{"compound": "ZrCl3 adsorbed on Si-terminated ZrSi2(021) (axes c < a < b)", "method": "r²SCAN+rVV10//rev-vdW-DF2", "remark": "the same calculation in rev-vdW-DF2 missed its lab check", "adsorption energy (negative values indicate binding) [eV]": -3.46, "E_form (ref. Zr(s), HCl(g), H2(g)) [eV]": -6.49}
{"compound": "copper dialuminide", "space_group": "I4/mcm, No. 140", "system": "chlorine interstitial, lowest-energy site, Cl coordinated by 4 Al", "method": "r2SCAN", "net Bader charge of chlorine [e]": -1.19, "Cl Bader volume [Å³]": 20.3}
{"compound": "gas-phase reaction [TaF5]2 → 2 TaF5", "method": "PBE0-D3(BJ)", "remark": "not checked against measurements", "heat of dissociation at 298 K [kJ mol⁻¹]": 86.3, "ΔrS(298 K, 1 bar) [J/(mol K)]": 176}
{"compound": "a 4-layer stack of WS2 in AbA BcB CbC BaB stacking", "system": "sites lettered from the bottom, anions in capitals", "method": "HSE06 on r²SCAN+rVV10 geometries", "remark": "not checked against measurements", "calculated VBM–CBM gap [eV]": 1.71}